First-principles data

Task: estimate the ωB97X-D3(BJ) result for the gas-phase protolytic release of EtCpH from (EtCp)Rh(CO)2 by HCl, leaving RhCl(CO)2 (EtCpH: 1-ethylcyclopentadiene).
Answer: length of the first reactant's rhodium–carbon bond undergoing reaction 2.22 Å, BO_Mayer(Rh–C) of the reacting bond in reactant 1 1.67, Hirshfeld partial charge on the Rh atom of the first reactant 0.21 e, separation between the H and Cl atoms of the second reactant's reacting bond 1.28 Å and BO_Mayer(H–Cl) of the reacting bond in reactant 2 0.99

Task: estimate the ωB97X-D3(BJ) result for the product complex of the gas-phase protolysis Rh(EtCp)(CO)2 + CH3OH → Rh(CH3O)(CO)2 + EtCpH (singlet; EtCpH: 1-ethylcyclopentadiene).
Answer: length of the Rh–C bond that is cleaved in the reaction 2.32 Å, Mayer bond order of the reaction's scissile Rh–C bond 0.71, length of the H–O bond that is cleaved in the reaction 4.60 Å, Mayer bond order of the reaction's scissile H–O bond 0.00, Rh-O bond distance (bond that forms during the reaction) 1.96 Å and MBO(Rh–O) for the bond formed during the reaction 0.60